First-principles data

crystal  symmetry  functional  remark  V/N [Å^3/atom]
inverse Heusler CoMn2Si  F-43m, no. 216  r2SCAN meta-GGA  doubtful  11.2